Simulation summary

According to ωB97X-D3(BJ), the reactant complex of the gas-phase protolysis YCl3 + HI → YCl2I + HCl (singlet) has an entropy relative to the separated reactants at 298 K and 1 bar of -109.5 J/(mol K) and a total Hirshfeld charge of the reactant 1 fragment of -0.33 e.

At the HSE06-D3(BJ)//r²SCAN+rVV10 level, the reaction O-H* + Ta(NMe2)5 → O-Ta(NMe2)4* + HNMe2 (first ligand exchange) on hydroxylated (111) surface of bixbyite-type In2O3, bearing 3.4 bridging OH groups per square nanometre (surface cell area 1.78 nm²) (remark: r2SCAN+rVV10 missed its lab check on barriers; a barrierless path may exist; charge probably enters the slab's conduction band, so it's sensitive to the k-mesh and method; the path ends above the lowest product, and the step's own rise may be far lower) shows an Ea,overall incl. desorption (largest energy increase from any state to a later one) of 0.58 eV.

At the r²SCAN + T-matrix and Boltzmann transport level, Sb incorporated on the Be sublattice (Sb_Be) in wurtzite beryllium oxide (q = +3, without phonon-carrier scattering, orientational average) (remark: this method missed its lab check on dopants that give free carriers; the defect's scattering is probably a little low; its structure depends on the supercell's size) shows a lattice contribution to the thermal conductivity at 300 K with 1 × 10¹⁷ defects per cm³ of 352 W/(m K), a lattice thermal conductivity at 300 K for a defect concentration of 1 × 10¹⁸ cm⁻³ of 340 W/(m K), a lattice heat conductivity for 1 × 10¹⁹ defects per cubic centimeter at 300 K of 267 W/(m K), a κph (T = 300 K, N_def = 1 × 10²⁰ cm⁻³) of 105 W/(m K) and a lattice thermal conductivity κL (300 K, 1e21 defects/cm³) of 23.5 W/(m K).

According to RPBE, an isolated Bi adatom at the A step of stepped Ag(111) (square microfacet) (remark: the same calculation in r2SCAN+rVV10 missed its lab check on barriers) has an upper-terrace surface diffusion activation energy, hop mechanism of 0.054 eV, a migration barrier along the step bottom, by hopping of 0.305 eV, a barrier for adatom descent by rolling over the step edge, from the upper-edge site of 0.563 eV, an ES barrier for descent by hopping, E_saddle(step) − E_saddle(terrace) of 0.417 eV, a downhill exchange barrier at the step, from the upper edge of 0.069 eV and a step-edge (Ehrlich–Schwoebel) barrier for interlayer exchange, descent saddle minus terrace saddle of -0.077 eV.